* YCu2 (Imma): r2SCAN meta-GGA energy of formation -0.24 eV/atom